{"formula": "Ac3H3Li2NaSb3", "sg": "R3", "xc": "GGA-PBEsol", "remark": "doubtful", "total (electronic + ionic) dielectric constant": 29.6}
{"formula": "CaCl4Cs2", "sg": "I4/mmm", "xc": "PBEsol+D3", "enthalpy of formation [eV/atom]": -2.59}
{"formula": "α-CdP2", "xc": "GGA-PBEsol", "enthalpy of formation [eV/atom]": -0.12}
{"formula": "PtSi2V2", "sg": "Immm", "xc": "GGA-PBEsol", "atomic volume [Å^3/atom]": 13.6}
{"formula": "AlInN5Sc2Y", "sg": "Cm", "xc": "r²SCAN", "total (electronic + ionic) dielectric constant": 80.7}
{"formula": "MoNi", "sg": "P4/mmm", "xc": "PET-OMat-S (machine-learned potential)", "lowest zone-centre optic mode frequency (negative when imaginary) [cm-1]": 176.2}
{"formula": "Cl3K2Tl", "sg": "Immm", "xc": "SevenNet-0 (machine-learned potential)", "atomic volume [Å^3/atom]": 33.0}
{"formula": "Ag2HfTe4Zn", "sg": "I-42m", "xc": "MS-PBEl", "enthalpy of formation [eV/atom]": -0.33}